Calculated properties

Compound	Symmetry	Case	Method	Remark	Net spin on the atom (in its Voronoi cell) [electrons]
monoclinic hafnium oxide	-	Cu at an interstitial site next to a Sn atom occupying a Hf lattice site, charge 0, spin 1/2, about C1 symmetry, nucleus: Hf with 7 O at 2.02 to 2.26 Å, 3.91 Å from the atom with the most spin	DD-PBE0 on HSE06 geometries	this charge is never the stable one	0.012
4H-silicon carbide	P6₃mc, No. 186	Os atom occupying a Si lattice site, 4H polytype, charge -1, spin 1/2, on the hexagonal site of Si, about Cs symmetry, nucleus: Si with 4 C at 1.87 to 1.90 Å, 3.09 Å from the atom with the most spin	PBEsol on HSE06 geometries	-	0.031
Si (silicon)	-	Li at an interstitial site next to a Si vacancy, charge +1, spin 1, about C3v symmetry, nucleus: Si with 4 Si at 2.36 to 2.37 Å, 3.69 Å from the atom with the most spin, mean of 3 alike	PBEsol on HSE06 geometries	-	0.032